First-principles data

With a mean-field microkinetic model on rev-vdW-DF2 (worse than guessing on published processes), we obtain for thermal ALD of Mo on Mo(110) from Mo(C6H6)2, then O2, then H2 (doses: 10 Pa for 2 s then 100 Pa for 10 s then 100 Pa for 10 s, with 5 s purges) (remark: this model missed its lab check; the model has no sink for the precursor's carbon, so any that stays limits growth; saturation is unsure, as dense layers rebuild the surface; unlimited, CVD-like growth from an endless supply of gas, with solid C favoured; the precursor alone deposits more if its residues can form a compound) a net growth per cycle (GPC) of Mo at 400 °C of 38 atoms/nm².
With a mean-field microkinetic model on r²SCAN+rVV10//rev-vdW-DF2 (worse than guessing on published processes), we obtain for the thermal ALD recipe for Mo3Si on silicon-terminated Mo3Si(110) with the dosing order Mo(N(CH3)2)4–SiHCl3–H2 (doses: 10 Pa for 2 s then 100 Pa for 10 s then 100 Pa for 10 s, with 5 s purges) (remark: this model missed its lab check; growth from the precursor alone may be false; the model has no sink for the precursor's carbon, so any that stays limits growth; some by-products' volatility is assumed; saturation is unsure, as dense layers rebuild the surface; self-limited growth, off the film's composition, with solid MoC favoured; the precursor alone deposits more if its residues can form a compound) a net growth per cycle (GPC) of Mo at 200 °C of 24 atoms/nm² and a net growth per cycle (GPC) of Si at 200 °C of 2.8 atoms/nm².
With a mean-field microkinetic model on RPBE//rev-vdW-DF2 (worse than guessing on published processes), we obtain for thermal atomic layer deposition of MoSi2 from MoOCl4 followed by SiH3CH3 on the Si-terminated (112) surface of tetragonal MoSi2 (doses: 10 Pa for 2 s then 100 Pa for 10 s, with 5 s purges) (remark: this model missed its lab check; some by-products' volatility is assumed; saturation is unsure, as dense layers rebuild the surface; etching, with solid SiO2 favoured; that may be false, as this functional puts deposition too far uphill; etching may be this functional's error) a net growth per cycle (GPC) of Mo at 200 °C of -0.60 atoms/nm² and a net growth per cycle (GPC) of Si at 200 °C of -1.2 atoms/nm².